Simulation summary

r2SCAN+rVV10 gives C12H20N4O2 (P-1) a computed band-gap energy of 4.32 eV.